Relaxed structures from a DFT study of InMe3 adsorbed on bare WC(0001), ending in W

They can include metastable forms and reference structures, such as a clean host or a free molecule. Learned potentials proposed many of the starting structures, and made any amorphous part.

A slab (C39H9InW48), relaxed in r2SCAN+rVV10 with the first 36 atoms held:
97
Lattice="10.0706 0 0 -5.0353 8.7213 0 0 0 29" pbc="T T F"
W 0 0 5
W 5.035 0 5
W 2.518 1.454 5
W 7.553 1.454 5
W 0 2.907 5
W 5.035 2.907 5
W -2.518 4.361 5
W 2.518 4.361 5
W 0 5.814 5
W 5.035 5.814 5
W -2.518 7.268 5
W 2.518 7.268 5
C 1.679 0 6.416
C 6.714 0 6.416
C -0.839 1.454 6.416
C 4.196 1.454 6.416
C 1.679 2.907 6.416
C 6.714 2.907 6.416
C -0.839 4.361 6.416
C 4.196 4.361 6.416
C -3.357 5.814 6.416
C 1.679 5.814 6.416
C -0.839 7.268 6.416
C 4.196 7.268 6.416
W 0 0 7.833
W 5.035 0 7.833
W 2.518 1.454 7.833
W 7.553 1.454 7.833
W 0 2.907 7.833
W 5.035 2.907 7.833
W -2.518 4.361 7.833
W 2.518 4.361 7.833
W 0 5.814 7.833
W 5.035 5.814 7.833
W -2.518 7.268 7.833
W 2.518 7.268 7.833
C 1.68 0 9.258
C 6.714 -0.001 9.255
C -0.839 1.453 9.256
C 4.196 1.454 9.258
C 1.679 2.907 9.255
C 6.714 2.908 9.256
C -0.84 4.362 9.255
C 4.195 4.361 9.256
C -3.356 5.816 9.26
C 1.678 5.814 9.26
C -0.839 7.269 9.257
C 4.197 7.268 9.257
W -0.001 0.001 10.67
W 2.516 1.454 10.669
W 7.552 1.453 10.666
W -0.001 2.909 10.666
W 5.035 2.906 10.668
W -2.52 4.363 10.671
W 2.517 4.358 10.669
W -0.001 5.813 10.67
W 5.034 5.815 10.671
W -2.516 7.27 10.671
W 2.519 7.268 10.67
W 0.003 8.719 10.668
C 1.674 0.002 12.11
C 6.713 -0.001 12.105
C 9.231 1.448 12.108
C 4.197 1.452 12.114
C 1.673 2.907 12.106
C 6.718 2.901 12.104
C -0.842 4.357 12.107
C 4.186 4.354 12.1
C 1.671 5.812 12.119
C 6.711 5.817 12.127
C -0.829 7.269 12.1
C 4.196 7.27 12.11
W -0.011 2.896 13.448
W 7.562 1.446 13.454
W 2.494 1.469 13.468
W 5.041 2.931 13.471
W 7.546 4.328 13.457
W 2.513 4.351 13.473
W -0.024 5.816 13.475
W 5.016 5.781 13.45
W -2.489 7.287 13.501
W 2.523 7.288 13.471
W -5.032 8.719 13.462
W 0.007 8.718 13.464
C 4.203 1.466 15.071
C 1.676 5.816 15.068
H 4.707 0.57 15.533
H 3.183 1.465 15.545
H 2.186 4.928 15.542
H 0.653 5.819 15.543
H 2.194 6.699 15.542
H 4.721 2.345 15.55
In -3.335 6.588 15.904
H 4.72 5.549 17.413
C 5.761 5.772 17.654
H 6.262 4.847 17.942
H 5.797 6.476 18.484

A slab (C39H9InW48), relaxed in r2SCAN+rVV10 with the first 36 atoms held:
97
Lattice="10.0706 0 0 -5.0353 8.7213 0 0 0 29" pbc="T T F"
W 0 0 5
W 5.035 0 5
W 2.518 1.454 5
W 7.553 1.454 5
W 0 2.907 5
W 5.035 2.907 5
W -2.518 4.361 5
W 2.518 4.361 5
W 0 5.814 5
W 5.035 5.814 5
W -2.518 7.268 5
W 2.518 7.268 5
C 1.679 0 6.416
C 6.714 0 6.416
C -0.839 1.454 6.416
C 4.196 1.454 6.416
C 1.679 2.907 6.416
C 6.714 2.907 6.416
C -0.839 4.361 6.416
C 4.196 4.361 6.416
C -3.357 5.814 6.416
C 1.679 5.814 6.416
C -0.839 7.268 6.416
C 4.196 7.268 6.416
W 0 0 7.833
W 5.035 0 7.833
W 2.518 1.454 7.833
W 7.553 1.454 7.833
W 0 2.907 7.833
W 5.035 2.907 7.833
W -2.518 4.361 7.833
W 2.518 4.361 7.833
W 0 5.814 7.833
W 5.035 5.814 7.833
W -2.518 7.268 7.833
W 2.518 7.268 7.833
C 1.68 0 9.253
C 6.716 0.002 9.253
C -0.839 1.456 9.255
C 4.196 1.455 9.254
C 1.677 2.908 9.258
C 6.714 2.91 9.26
C -0.84 4.361 9.262
C 4.195 4.361 9.256
C -3.356 5.811 9.256
C 1.677 5.814 9.258
C -0.838 7.267 9.255
C 4.196 7.268 9.254
W 5.037 0.003 10.664
W 2.517 1.454 10.667
W 7.553 1.455 10.669
W -0.003 2.908 10.678
W 5.034 2.908 10.67
W -2.516 4.362 10.68
W 2.515 4.361 10.672
W -0.001 5.814 10.675
W 5.036 5.812 10.668
W -2.518 7.266 10.665
W 2.519 7.268 10.666
W -5.034 8.72 10.663
C 6.713 0.003 12.103
C 4.195 1.449 12.104
C 9.228 1.443 12.097
C 1.682 2.904 12.115
C 6.709 2.909 12.12
C -0.837 4.358 12.136
C 4.195 4.363 12.106
C 1.684 5.814 12.113
C 6.708 5.81 12.113
C -0.845 7.279 12.093
C 4.197 7.266 12.102
C -3.354 8.715 12.101
W 0.001 0.001 13.446
W -0.008 8.706 13.447
W 2.529 1.439 13.454
W 7.564 1.435 13.472
W 0.018 2.864 13.478
W 5.004 2.905 13.473
W -2.526 4.375 13.497
W 2.529 4.363 13.468
W 5.021 5.823 13.454
W 0.005 5.853 13.47
W -2.521 7.263 13.451
W 2.522 7.283 13.45
C 6.676 2.889 15.078
H 7.203 2.006 15.542
H 5.643 2.849 15.534
H 7.138 3.78 15.585
In 0.168 4.375 15.876
H -0.212 1.654 16.486
H 0.027 7.055 16.599
C -0.001 2.549 17.066
C 0.244 6.142 17.147
H 0.956 2.43 17.576
H 1.255 6.194 17.555
H -0.79 2.719 17.801
H -0.477 6.005 17.954

A slab (C39H9InW48), relaxed in r2SCAN+rVV10 with the first 36 atoms held:
97
Lattice="10.0706 0 0 -5.0353 8.7213 0 0 0 29" pbc="T T F"
W 0 0 5
W 5.035 0 5
W 2.518 1.454 5
W 7.553 1.454 5
W 0 2.907 5
W 5.035 2.907 5
W -2.518 4.361 5
W 2.518 4.361 5
W 0 5.814 5
W 5.035 5.814 5
W -2.518 7.268 5
W 2.518 7.268 5
C 1.679 0 6.416
C 6.714 0 6.416
C -0.839 1.454 6.416
C 4.196 1.454 6.416
C 1.679 2.907 6.416
C 6.714 2.907 6.416
C -0.839 4.361 6.416
C 4.196 4.361 6.416
C -3.357 5.814 6.416
C 1.679 5.814 6.416
C -0.839 7.268 6.416
C 4.196 7.268 6.416
W 0 0 7.833
W 5.035 0 7.833
W 2.518 1.454 7.833
W 7.553 1.454 7.833
W 0 2.907 7.833
W 5.035 2.907 7.833
W -2.518 4.361 7.833
W 2.518 4.361 7.833
W 0 5.814 7.833
W 5.035 5.814 7.833
W -2.518 7.268 7.833
W 2.518 7.268 7.833
C 1.679 0 9.254
C 6.714 0.002 9.258
C 4.198 1.455 9.258
C 9.23 1.454 9.255
C 1.678 2.907 9.253
C 6.714 2.909 9.262
C -0.843 4.362 9.256
C 4.198 4.36 9.255
C -3.355 5.813 9.26
C 1.678 5.815 9.254
C -0.839 7.269 9.256
C 4.197 7.266 9.254
W 5.036 0.002 10.672
W 2.518 1.454 10.667
W 7.554 1.454 10.675
W -0.001 2.908 10.665
W 5.037 2.909 10.678
W -2.518 4.359 10.68
W 2.516 4.361 10.663
W -0.003 5.815 10.668
W 5.036 5.814 10.67
W -2.516 7.269 10.67
W 2.517 7.267 10.666
W -5.033 8.718 10.664
C 1.675 0 12.104
C -0.826 1.45 12.094
C 4.191 1.449 12.115
C 1.671 2.905 12.102
C 6.709 2.902 12.136
C -0.84 4.365 12.113
C 4.188 4.365 12.097
C -3.353 5.814 12.121
C 1.676 5.813 12.102
C -0.838 7.264 12.106
C 4.199 7.263 12.103
C 1.675 8.713 12.113
W 10.062 0.01 13.447
W 2.517 4.358 13.445
W 2.499 1.449 13.454
W 7.584 1.429 13.47
W -0.002 2.91 13.453
W 4.989 2.91 13.478
W -2.501 4.357 13.497
W 0.015 5.82 13.454
W 5.013 5.81 13.473
W -2.503 7.293 13.473
W 2.527 7.256 13.451
W -0.004 8.709 13.467
C -3.353 5.851 15.078
H 5.689 5.836 15.542
H -2.871 6.766 15.533
H -2.813 5.006 15.586
In 6.221 2.019 15.876
H 4.033 3.685 16.481
H 8.612 0.809 16.61
C 4.728 3.087 17.064
C 7.702 1.058 17.15
H 7.244 0.144 17.531
H 4.176 2.321 17.612
H 5.272 3.719 17.77
H 7.925 1.734 17.976

A slab (C39H9InW48), relaxed in r2SCAN+rVV10 with the first 36 atoms held:
97
Lattice="10.0706 0 0 -5.0353 8.7213 0 0 0 29" pbc="T T F"
W 0 0 5
W 5.035 0 5
W 2.518 1.454 5
W 7.553 1.454 5
W 0 2.907 5
W 5.035 2.907 5
W -2.518 4.361 5
W 2.518 4.361 5
W 0 5.814 5
W 5.035 5.814 5
W -2.518 7.268 5
W 2.518 7.268 5
C 1.679 0 6.416
C 6.714 0 6.416
C -0.839 1.454 6.416
C 4.196 1.454 6.416
C 1.679 2.907 6.416
C 6.714 2.907 6.416
C -0.839 4.361 6.416
C 4.196 4.361 6.416
C -3.357 5.814 6.416
C 1.679 5.814 6.416
C -0.839 7.268 6.416
C 4.196 7.268 6.416
W 0 0 7.833
W 5.035 0 7.833
W 2.518 1.454 7.833
W 7.553 1.454 7.833
W 0 2.907 7.833
W 5.035 2.907 7.833
W -2.518 4.361 7.833
W 2.518 4.361 7.833
W 0 5.814 7.833
W 5.035 5.814 7.833
W -2.518 7.268 7.833
W 2.518 7.268 7.833
C 1.68 0.002 9.255
C 6.714 0.001 9.254
C -0.838 1.457 9.256
C 4.195 1.455 9.258
C 1.678 2.908 9.262
C 6.713 2.908 9.256
C -0.839 4.359 9.26
C 4.194 4.361 9.258
C -3.357 5.814 9.255
C 1.679 5.813 9.255
C -0.838 7.267 9.253
C 4.198 7.268 9.253
W 0 0.002 10.665
W 5.036 0 10.666
W 2.517 1.454 10.675
W 7.554 1.456 10.668
W 0.001 2.907 10.68
W 5.033 2.908 10.671
W 2.515 4.361 10.678
W 7.551 4.36 10.67
W 0.001 5.814 10.669
W 5.035 5.815 10.667
W -2.515 7.265 10.664
W 2.519 7.27 10.663
C 4.203 1.45 12.113
C 9.226 1.454 12.112
C 1.682 2.907 12.136
C 6.713 2.903 12.106
C -0.844 4.356 12.121
C 4.199 4.36 12.116
C -3.357 5.816 12.104
C 1.676 5.822 12.097
C -0.839 7.262 12.103
C 4.199 7.272 12.101
C -3.363 8.706 12.094
C 1.679 8.72 12.102
W -2.525 7.28 13.447
W 2.518 7.265 13.446
W 10.067 0.003 13.451
W 2.522 1.414 13.47
W 7.539 1.442 13.453
W -0.008 2.89 13.498
W 5.047 2.903 13.467
W 2.536 4.402 13.478
W 7.522 4.358 13.474
W 0.011 5.83 13.472
W 5.046 5.828 13.453
W 0.004 8.705 13.452
C -0.876 4.374 15.077
H -1.909 4.413 15.534
H -0.349 5.258 15.541
H -0.412 3.484 15.585
In 2.691 2.889 15.876
H 2.313 5.612 16.483
H 2.538 0.213 16.61
C 2.525 4.718 17.063
C 2.778 1.126 17.15
H 3.799 1.063 17.533
H 3.483 4.836 17.571
H 1.738 4.549 17.802
H 2.08 1.273 17.975

A slab (C39H9InW48), relaxed in rev-vdW-DF2 with the first 36 atoms held:
97
Lattice="10.1008 0 0 -5.0504 8.7475 0 0 0 29.087" pbc="T T F"
W 0 0 5.015
W 5.05 0 5.015
W 2.526 1.458 5.015
W 7.576 1.458 5.015
W 0 2.916 5.015
W 5.05 2.916 5.015
W -2.526 4.374 5.015
W 2.526 4.374 5.015
W 0 5.831 5.015
W 5.05 5.831 5.015
W -2.526 7.29 5.015
W 2.526 7.29 5.015
C 1.684 0 6.435
C 6.734 0 6.435
C -0.842 1.458 6.435
C 4.209 1.458 6.435
C 1.684 2.916 6.435
C 6.734 2.916 6.435
C -0.841 4.374 6.435
C 4.209 4.374 6.435
C -3.367 5.831 6.435
C 1.684 5.831 6.435
C -0.842 7.29 6.435
C 4.209 7.29 6.435
W 0 0 7.857
W 5.05 0 7.857
W 2.526 1.458 7.857
W 7.576 1.458 7.857
W 0 2.916 7.857
W 5.05 2.916 7.857
W -2.526 4.374 7.857
W 2.526 4.374 7.857
W 0 5.831 7.857
W 5.05 5.831 7.857
W -2.526 7.29 7.857
W 2.526 7.29 7.857
C 1.685 0 9.285
C 6.734 -0.001 9.282
C -0.841 1.458 9.284
C 4.209 1.458 9.285
C 1.684 2.916 9.282
C 6.734 2.917 9.283
C -0.842 4.375 9.283
C 4.208 4.374 9.283
C -3.367 5.833 9.287
C 1.683 5.832 9.287
C -0.842 7.291 9.283
C 4.209 7.29 9.284
W 0 0.001 10.703
W 2.524 1.458 10.702
W 7.574 1.458 10.7
W -0.001 2.918 10.7
W 5.05 2.915 10.701
W -2.527 4.377 10.704
W 2.524 4.371 10.702
W -0.001 5.831 10.703
W 5.049 5.833 10.705
W -2.523 7.292 10.704
W 2.526 7.29 10.703
W 0.003 8.745 10.701
C 1.682 0 12.147
C 6.732 -0.001 12.143
C 9.259 1.453 12.145
C 1.679 2.916 12.143
C 6.737 2.91 12.141
C -0.843 4.37 12.145
C 4.198 4.368 12.137
C -0.835 7.291 12.138
C 4.208 7.292 12.147
C 4.209 1.456 12.15
C -3.368 5.835 12.161
C 1.676 5.83 12.155
W 2.504 1.474 13.509
W 7.584 1.451 13.495
W -0.01 2.904 13.489
W 5.057 2.941 13.512
W 7.571 4.343 13.498
W 2.522 4.366 13.515
W -0.023 5.834 13.516
W 5.033 5.803 13.493
W -2.501 7.306 13.542
W 2.53 7.31 13.512
W -5.047 8.746 13.502
W 0.006 8.745 13.506
C 4.216 1.47 15.11
C 1.682 5.834 15.107
H 4.727 0.567 15.576
H 3.188 1.472 15.591
H 4.741 2.358 15.59
H 2.196 4.937 15.585
H 0.647 5.834 15.583
H 2.201 6.724 15.589
In -3.357 6.649 15.974
H 4.721 5.522 17.45
C 5.721 5.872 17.74
H 6.295 5.03 18.151
H 5.63 6.659 18.5

A slab (C39H9InW48), relaxed in vdW-DF2 with the first 36 atoms held:
97
Lattice="10.3133 0 0 -5.1566 8.9315 0 0 0 29.6989" pbc="T T F"
W 0 0 5.12
W 5.156 0 5.12
W 2.579 1.489 5.12
W 7.735 1.489 5.12
W 0 2.977 5.12
W 5.156 2.977 5.12
W -2.579 4.466 5.12
W 2.579 4.466 5.12
W 0 5.954 5.12
W 5.156 5.954 5.12
W -2.579 7.443 5.12
W 2.579 7.443 5.12
C 1.719 0 6.571
C 6.876 0 6.571
C -0.859 1.489 6.571
C 4.297 1.489 6.571
C 1.719 2.977 6.571
C 6.876 2.977 6.571
C -0.859 4.466 6.571
C 4.297 4.466 6.571
C -3.438 5.954 6.571
C 1.72 5.954 6.571
C -0.859 7.443 6.571
C 4.297 7.443 6.571
W 0 0 8.022
W 5.156 0 8.022
W 2.579 1.489 8.022
W 7.735 1.489 8.022
W 0 2.977 8.022
W 5.156 2.977 8.022
W -2.579 4.466 8.022
W 2.579 4.466 8.022
W 0 5.954 8.022
W 5.156 5.954 8.022
W -2.579 7.443 8.022
W 2.579 7.443 8.022
C 1.721 0 9.478
C 6.875 -0.001 9.476
C -0.859 1.489 9.476
C 4.298 1.488 9.479
C 1.72 2.978 9.476
C 6.875 2.978 9.475
C -0.86 4.468 9.475
C 4.297 4.466 9.476
C -3.437 5.957 9.48
C 1.719 5.954 9.481
C -0.86 7.444 9.478
C 4.297 7.443 9.476
W 0 0.001 10.921
W 2.578 1.488 10.924
W 7.733 1.489 10.918
W 0 2.981 10.917
W 5.156 2.976 10.921
W -2.58 4.47 10.921
W 2.579 4.462 10.923
W -0.001 5.954 10.924
W 5.155 5.956 10.923
W -2.576 7.446 10.926
W 2.579 7.443 10.923
W 0.003 8.928 10.923
C 1.719 0 12.401
C 4.298 1.485 12.405
C 9.453 1.485 12.387
C 1.717 2.976 12.393
C 6.876 2.973 12.388
C -0.861 4.465 12.391
C 4.29 4.459 12.389
C -3.438 5.96 12.406
C 1.713 5.952 12.408
C -0.856 7.443 12.395
C 4.295 7.445 12.395
C 1.717 8.928 12.394
W -0.002 0.003 13.771
W 2.548 1.506 13.784
W 7.746 1.482 13.766
W -0.011 2.964 13.76
W 5.166 3.005 13.788
W 7.733 4.432 13.766
W 2.578 4.457 13.791
W 5.145 5.928 13.765
W -0.022 5.954 13.791
W -2.562 7.448 13.833
W 2.588 7.469 13.787
W 0.008 8.926 13.782
C 4.309 1.506 15.492
C 1.724 5.953 15.489
H 4.812 0.611 15.934
H 3.291 1.505 15.947
H 2.231 5.068 15.947
H 0.702 5.952 15.942
H 4.824 2.377 15.962
H 2.234 6.831 15.953
In -3.365 6.84 16.378
H 4.781 5.806 17.819
C 5.823 5.947 18.111
H 6.267 4.98 18.352
H 5.879 6.606 18.976
